{"formula": "Ru4LaP4", "sg": "#123", "xc": "r²SCAN", "Drude plasma frequency [eV]": 2.81, "root-mean-square Fermi velocity [×10⁵ m/s]": 3.47, "ρ·λ [×10⁻¹⁶ Ω m²]": 23.2, "lowest Drude plasma frequency [eV]": 2.50, "largest principal plasma frequency [eV]": 2.95, "electrical resistivity times electron mean free path (ρ·λ) for transport along the best axis [×10⁻¹⁶ Ω m²]": 21.5}
{"formula": "TaTiSi", "sg": "#70", "xc": "r²SCAN", "Vzz at the Ti nucleus [×10²¹ V/m²]": 1.85, "ηQ(Ti)": 0.18, "magnitude of the Ti quadrupole coupling constant [MHz]": 11.1, "highest-frequency Ti NQR line [MHz]": 2.36, "Vzz at the Ta nucleus [×10²¹ V/m²]": 4.62, "ηQ(Ta)": 0.88}
{"formula": "MnMg2AsO6", "sg": "#1", "xc": "r2SCAN+U", "energy separation to the next valence band of the same spin [eV]": 0.75}
{"formula": "Tl3SeBr", "sg": "#12", "xc": "HSE06", "calculated Eg^dir [eV]": 1.29, "calculated Eg^SOC [eV]": 0.64, "calculated smallest direct gap including spin–orbit coupling (SOC) [eV]": 1.16}
{"formula": "Ga2ZnRh", "sg": "#63", "xc": "r²SCAN", "Vzz at the Ga nucleus [×10²¹ V/m²]": -5.99, "ηQ(Ga)": 0.27, "magnitude of the Ga quadrupole coupling constant [MHz]": 24.8, "highest-frequency Ga NQR line [MHz]": 12.5}
{"formula": "AuRhNiSc", "sg": "#47", "xc": "r²SCAN", "Sc magnetic moment [μB]": -0.06, "Ni magnetic moment [μB]": 0.51, "Rh magnetic moment [μB]": 0.22, "Au magnetic moment [μB]": 0.04}
{"formula": "GaNi5Sc6", "sg": "#65", "xc": "r²SCAN", "resistivity–mean free path product along the worst axis [×10⁻¹⁶ Ω m²]": 10.7}
{"formula": "Bi2Ga", "sg": "#191", "xc": "r2SCAN+rVV10", "unscreened Drude plasma energy [eV]": 8.46, "minimum unscreened ħω_p over polarizations [eV]": 7.99, "lowest volume plasmon energy Ep [eV]": 13.32, "localized surface plasmon resonance quality factor −ε1/ε2 at 633 nm": 1.6, "solar absorptance of an opaque sample [%]": 22, "T_vis of a 10 nm film [%]": 24}
{"formula": "Pt3MnY2Si4", "sg": "#115", "xc": "r²SCAN", "⟨V_Bader⟩(Y) [Å^3]": 14.8, "⟨V_Bader⟩(Mn) [Å^3]": 12.8, "⟨V_Bader⟩(Pt) [Å^3]": 25.1, "⟨V_Bader⟩(Si) [Å^3]": 13.3}
{"formula": "TiLa2O5", "sg": "#62", "xc": "r²SCAN", "hole effective mass along b [mₑ]": 1.9, "hole mass parallel to the c-axis [mₑ]": 2.4, "effective mass of holes in the a direction [mₑ]": 25}
{"formula": "LaPdP", "sg": "P63/mmc", "xc": "r²SCAN", "formation energy from the elements [eV per atom]": -1.44}
{"formula": "Zr2OS3", "sg": "#12", "xc": "r²SCAN", "Pugh ratio (K/G)": 1.73, "longitudinal wave speed cL [km/s]": 4.98, "shear-wave speed cs [km/s]": 2.85, "average sound speed v_avg [km/s]": 3.16, "ΘD [K]": 353, "theoretical minimum κL [W/mK]": 0.84}
{"formula": "Au5Ag2Pd5", "sg": "#12", "xc": "r²SCAN", "N_4d(EF) of Pd in states/(eV·Pd atom)": 0.49, "N_4d(EF) of Ag in states/(eV·Ag atom)": 0.064, "N_5d(EF) of Au in states/(eV·Au atom)": 0.12}
{"formula": "Al7GaAg4", "sg": "#164", "xc": "r²SCAN", "resistivity–mean free path product along the worst axis [×10⁻¹⁶ Ω m²]": 18.8}
{"formula": "NiGdBC", "sg": "#129", "xc": "r²SCAN", "average Bader charge of Gd [e]": 1.76, "average Bader charge of Ni [e]": -0.12, "average Bader charge of B [e]": 0.51, "average Bader charge of C [e]": -2.14}
{"formula": "MnCuS2", "sg": "#115", "xc": "r²SCAN", "N(EF) [per eV per atom]": 0.42}